Simulation summary

RuTaP (space group Pnma, orthorhombic), point defect Cr_Ru, site fraction 1/8
functional: r²SCAN
substitution energy: 0.83 eV

PbAgCsF6 (space group P312, trigonal), neutral point defect V_F, calculated in a cell of 27 atoms
functional: HSE06
mean outward shift of the defect site's first shell of neighbours: -0.237 Å
largest shift of a host atom: 0.722 Å

Fe4Rh5Zn (space group P4/mmm), (110) surface, 4.2 Å film
functional: r²SCAN
work function: 4.68 eV

ordered TlAl0.5Ga0.5Se2 (space group I-42m, tetragonal)
functional: PBEsol0
volume: 25.3 Å³/atom

CoCu3 (space group R-3m, rhombohedral)
functional: r²SCAN
density of states within about 0.4 eV of the Fermi level: 0.475 states/eV per atom
spin polarisation near the Fermi level: -40.96 %
largest spin moment on one atom: 1.778 μB

Co2ZrY (space group P4/mmm, tetragonal), (110) face, t_film = 6.8 Å
functional: HSE12s
remark: doubtful
work function: 3.62 eV

InAl5As6 (space group P31m, trigonal)
functional: HSE06
calculated band gap: 2.25 eV

CoMg (space group Fd-3m, cubic), neutral point defect Co_Mg, calculated in a cell of 24 atoms
functional: r²SCAN
net spin moment of the cell: 22.06 μB
largest spin moment on one atom: 2.038 μB

SnCuAuAg (space group P21/m, monoclinic), (010) face, t_film = 9.0 Å
functional: r²SCAN
surface energy: 0.85 J/m2

zinc-blende lithium chloride, neutral point defect V_Cl, Cl-rich limit, 54-atom supercell
functional: r²SCAN
formation energy: 5.06 eV

GaAu, (10-10)-cut slab, ≈10 Å thick, Ga → Pb substitution at the outermost Ga sites
functional: PBEsol
mean distance to the nearest neighbour: 2.631 Å
height between the outermost atoms: 9.582 Å
distance from a replaced site to the nearest atom of the rest of the film: 2.892 Å

Ta7NbC8 (space group R-3m)
functional: PBEsol
formation energy: -0.68 eV/atom